First-principles data

ZrSe2 (space group P-3m1) by vdW-DF-cx -> stiffness matrix element C44 18.55 GPa, Poisson's ratio νH in the Hill approximation 0.204
rock-salt lutetium monosulfide (space group Fm-3m, no. 225) by DFT (PBEsol) -> stiffness matrix element C44 22.27 GPa, Poisson's ratio νH in the Hill approximation 0.308, longitudinal wave velocity of the polycrystalline aggregate 4.433 km s⁻¹, aggregate shear-wave velocity VS 2.334 km s⁻¹, Debye temperature derived from elastic moduli 292.7 K
Hf2AgIn (space group P4mm, no. 99) by PET-OMat-S (machine-learned potential) -> stiffness matrix element C44 51.89 GPa, Poisson's ratio νH in the Hill approximation 0.321, longitudinal wave velocity of the polycrystalline aggregate 3.432 km s⁻¹, aggregate shear-wave velocity VS 1.763 km s⁻¹, Debye temperature derived from elastic moduli 212.3 K
Sr2AsH (space group P4/mmm) by PET-MAD-S 1.6 (machine-learned potential) -> stiffness matrix element C44 18.86 GPa, Poisson's ratio νH in the Hill approximation 0.203, longitudinal wave velocity of the polycrystalline aggregate 4.370 km s⁻¹, aggregate shear-wave velocity VS 2.668 km s⁻¹, Debye temperature derived from elastic moduli 295.1 K
HgSiNBi (space group P3m1) by MACE-MPA-0 (machine-learned potential) -> stiffness matrix element C44 11.02 GPa, Poisson's ratio νH in the Hill approximation 0.385, longitudinal wave velocity of the polycrystalline aggregate 2.893 km s⁻¹, aggregate shear-wave velocity VS 1.249 km s⁻¹, Debye temperature derived from elastic moduli 146.9 K
Al2NiAg (space group R3m) by EAM (force field) (remark: doubtful: it relaxed to a cell whose proportions differ from the given one's by over 8%) -> stiffness matrix element C44 32.53 GPa, Poisson's ratio νH in the Hill approximation 0.348, longitudinal wave velocity of the polycrystalline aggregate 5.126 km s⁻¹, aggregate shear-wave velocity VS 2.475 km s⁻¹, Debye temperature derived from elastic moduli 332.1 K
Hg2STe (space group R3m) by PET-OMAD-S (machine-learned potential) -> stiffness matrix element C44 9.60 GPa, Poisson's ratio νH in the Hill approximation 0.382, longitudinal wave velocity of the polycrystalline aggregate 2.820 km s⁻¹, aggregate shear-wave velocity VS 1.232 km s⁻¹, Debye temperature derived from elastic moduli 133.6 K
AlInO3 (space group R3c) by SevenNet-l3i5 (machine-learned potential) -> stiffness matrix element C44 83.13 GPa